Compound; System; Theory; Remark; O 1s XPS binding energy shift vs. the mean over O atoms in the defect-free film [eV]
amorphous InGaZnO₄ quenched at 3 K/ps; "O atom (neighbours In at 2.02 Å (which has 5 O), In at 2.05 Å (5 O), In at 2.17 Å (5 O); 2.24 Å from the defect) at an O vacancy (charge +2; the missing O was bonded to 3 In; nearest metals In at 2.3 Å, In at 2.6 Å, In at 2.7 Å, Ga at 2.8 Å and Ga at 3.1 Å)"; HSE06 ΔSCF on r²SCAN geometries; "not checked against measurements; a learned potential made the glass; without the cell's charged background, about 0.2 eV higher per unit of positive charge"; -0.09